| compound | space group | system | method | remark | result | measured |
|---|---|---|---|---|---|---|
| Ca6Zn5Ga | #12 | - | DFT-HSE06 | - | DOS within ~0.4 eV of EF 0.503 states/eV per atom | - |
| CrN | #139 | - | DFT-PBEsol | - | DOS within ~0.4 eV of EF 0.546 states/eV per atom; maximum spin magnetic moment on a single atom 2.025 Bohr magnetons | CrN (orthorhombic, Pnma): ordered moment = 2.4 μB (for Cr) |
| Ru3PtAl4 | #166 | - | DFT-HSE06 | doubtful: it includes the strain energy of another functional's geometry | ΔEf -1.06 eV/atom | - |
| CoGa2 | #70 | Ni_Co center, 1 in 12 | DFT-r2SCAN | - | length of lattice vector a 4.729 angstrom; lattice parameter b 8.785 angstrom; unit cell dimension c 16.21 angstrom; doped-site bond distance d_avg, averaged over the 10 nearest neighbours 2.487 angstrom; relative variation of the volume per atom -0.016 % | - |
| LiMnO2 | #70 | Pb_Li center, 1 in 8 | optPBE-vdW | - | theoretical largest gap near EF 0.229 eV; theoretical energy separation between the highest filled and lowest empty states 0.229 eV | - |
| Ba3Sr3Ta2N6 | #6 | - | LAK | doubtful: it includes the strain energy of another functional's geometry | ΔEf -1.02 eV/atom | - |
| GaAl3AsSb3 | #38 | V_Ga^× center, 32-atom cell | DFT-r2SCAN | - | average displacement of first-nearest-neighbor atoms away from the defect site -0.122 angstrom; largest displacement magnitude among host-lattice atoms 0.285 angstrom | - |
| Pt5Ag6 | - | (100) film, about 9 Å thick ({211} on the underlying cubic axes), with Ni for the outermost Pt | HSE03 | doubtful | electron work function 4.36 eV | - |
| Ca2MgO3 (001) surface | #71 | 14.6 Å film | r²SCAN+D4 | - | surface energy γ 1.70 J m⁻² | - |
| Mg3HgZn2S6 | #8 | - | DFT-r2SCAN | - | length of lattice vector a 14.75 angstrom; lattice parameter b 3.965 angstrom; unit cell dimension c 9.404 angstrom | - |
| Ti3W (001) surface | #63 | 8.8 Å film | DFT-HSE06 | doubtful: it includes the strain energy of another functional's geometry | surface energy γ 2.05 J m⁻² | - |
| Mg3Y4Bi (11-20) surface | #166 | 8.0 Å film | DFT-r2SCAN | - | DOS within ~0.2 eV of EF 1.008 states/eV per atom | - |
| Mg2NiPdO6 | #146 | - | MACE-MPA-0 (machine-learned potential) | - | transverse sound velocity vt of the polycrystalline aggregate 3.333 km/s; Debye temperature ΘD from the average sound velocity 509.2 K | - |
| Mn2FeTaO6 | #146 | Cr_Mn center (site 1 of 2), 1 in 8 | r²SCAN+rVV10 | - | total spin magnetic moment of the cell 17 Bohr magnetons; maximum spin magnetic moment on a single atom 4.260 Bohr magnetons | - |
| Zr2AuAg | P4mm | (110) surface, 4.9 Å film | DFT-PBEsol | - | electron work function 4.15 eV | - |
| Cs2Se | Fdd2 | (010) surface, 14.4 Å film | DFT-PBEsol | - | theoretical minimum direct band gap 1.902 eV | - |
| MnNi2Zn | #139 | - | WC | - | DOS within ~0.2 eV of EF 0.458 states/eV per atom; avg. Fermi velocity vF 4.758 10⁵ m/s; spin polarisation near the Fermi level 4.29 %; maximum spin magnetic moment on a single atom 3.308 Bohr magnetons | - |
| Sc2Cu2Bi | P4/mbm | (101) surface, 5.0 Å film | MACE-MPA-0 (machine-learned potential) | - | surface energy γ 1.06 J m⁻² | - |
| YNi2Zn (001) surface | #51 | 6.5 Å film | DFT (LDA) | - | electron work function 3.68 eV | - |
| Ta4Al2CN (11-20) surface | #164 | 4.5 Å film | r²SCAN+SOC | - | electron work function 3.82 eV | - |
| CaNb11Au4 | #9 | far pair | DFT-HSE06 | - | DOS within ~0.4 eV of EF 0.785 states/eV per atom | - |
| Zn8SeTe7 | P3m1 | neutral Te vacancy (site 4 of 7), 48-atom cell, from the pure elements | DFT-HSE06 | doubtful: it includes the strain energy of another functional's geometry | ΔEf 3.44 eV | - |
| AgAlO2 | Pna21 | Pb substituting for Al, 1 in 8 | DFT-PBEsol | - | energy of substitution 6.34 eV | - |
| Nb4V2C3 | - | film, in (10-10) orientation,, about 9 Å thick ({11-20} on the underlying hexagonal axes), with Hf for the outermost Nb | HISS | - | DOS within ~0.2 eV of EF 0.354 states/eV per atom | - |
| K2P3 | Fmmm | neutral P interstitial, 30-atom cell, P-rich | DFT-PBEsol | doubtful | ΔEf 1.24 eV | - |
| Nb4CoRh3 | #42 | - | r²SCAN+rVV10 | doubtful: the cell and its end members may not have kept one structure | ΔH_mix relative to NbRh (Pmma) and NbCo (Pmma) 26.25 meV per atom | - |
| Na2Ba2UO2S4 | #2 | Ba_i^× center, 44-atom cell | DFT-PBEsol | - | theoretical largest gap near EF 1.470 eV; theoretical energy separation between the highest filled and lowest empty states 0.000 eV | - |
| Au2GaSb (110) surface | #122 | 11.2 Å film | optB86b-vdW | doubtful: it includes the strain energy of another functional's geometry | surface energy γ 0.58 J m⁻² | - |
| Ga7AlP3As5 | Cm | S substituting for As (site 4 of 5), 1 in 10 | DFT-PBEsol | doubtful | energy of substitution 0.23 eV | - |
| thortveitite-type Sc2Ge2O7 | #12 | Cr_Ge center, 1 in 6 | optB88-vdW | - | total spin magnetic moment of the cell 2 Bohr magnetons; maximum spin magnetic moment on a single atom 1.736 Bohr magnetons | - |
| BeZnS2 | - | film, in (010) orientation,, about 12 Å thick ({10-10} on the underlying hexagonal axes), with Se for the outermost S | MS-PBEl | - | electron affinity χ 2.60 eV | - |
| ScHfCoZn | #99 | - | DFT-PBEsol | - | ΔEf -0.34 eV/atom | - |